DFT results

V_O with added N near the a-HfO2/a-SiO2 interface (model 2), 0.3 Å into the amorphous HfO2 from interface 1 by HISS (remark: one site in one model; the glass itself may hold the carrier; the passivant doesn't stay bonded at the defect; includes a wider rearrangement of the stack; its depth differs with its charge; the same calculation in HSE06 missed its lab check) → Fermi level above the amorphous HfO2 VBM at which charge states +5 and +4 have equal formation energy 0.97 eV